Computed values

Compound  Case  Functional  Remark  Result
amorphous SiO2 with an areal OH density of 4.1 groups/nm²  reaction O-H* + O-GeI3* → (O)2GeI2* + HI (later ligand exchange; following O-H* + GeI4 → O-GeI3* + HI; the grafted Ge is bonded to one O of the surface), 1.45 nm² cell  ωB97M-V//r²SCAN+rVV10  not checked against measurements; one patch of a glass that a learned potential made  reaction energy ΔEr to the isolated products 1.03 eV; energy of reaction to the adsorbed products (desorption not included) 0.67 eV; energy needed to release the adsorbed product into the gas phase 0.35 eV
In_Ir in a-Ir45Ta55  mean over sites  r2SCAN  a learned potential made the glass  atoms-in-molecules (AIM) charge on In 0.16 e; Bader region volume of the In atom 16.0 Å³; magnetic moment per In atom 0 Bohr magnetons; separation of the indium atom from its closest neighbor 2.63 Å
pristine β-Ga2O3(010)  C atom (in C5H7O2; bonded to 3 H and C; one of 2 alike) of reacted acetylacetone (enol) (split into C5H7O2 (on Ga) and H (on O)), coverage 0.73 per nm²  HSE06 ΔSCF on r²SCAN+rVV10 geometries  not checked against measurements; the surface is metastable, as it has a lower form; other products may be lower  ΔBE(C 1s) relative to the C bonded to 3 H and C in gaseous acacH, average of 2 such atoms 0.05 eV
(10-14) facet of MnCl2  reaction Mn(OiPr)2* → Mn vacancy + Mn(OiPr)2(g) at a top Mn atom (originally bonded to 5 Cl), 1.58 nm² cell  HSE06-D3(BJ)//r²SCAN+rVV10  not checked against measurements  etch product desorption energy 3.69 eV